First-principles data

TaFeTe2 (space group P3m1), two-dimensional structure, 2 monolayers
functional: r²SCAN+rVV10
workfunction: 4.40 eV